DFT results

| Compound | Space group | System | Functional | Remark | Energy of formation [eV per atom] | lab value |
|---|---|---|---|---|---|---|
| Pt$_3$Al$_3$Nb$_2$ | Pmmn | 2 + 2 superlattice | PET-MAD-S 1.6 (machine-learned potential) | - | -0.64 | - |
| α2-AlTi$_3$ | - | - | BEEF-vdW | doubtful: it includes the strain energy of another functional's geometry | -0.29 | formation enthalpy -101.2 kJ/mol (from fcc Al and alpha-Ti) |